| compound | symmetry | system | functional | calculated minimum direct energy gap [eV] |
|---|---|---|---|---|
| Bi2S3 | - | isolated sheet, +2.4% biaxial strain in its plane | HSE06@PBE | 1.981 |
| SnGeN2 | Ima2 | -2.25% biaxial strain in the (001) plane, other dimensions held | vdW-DF-C09 | 1.294 |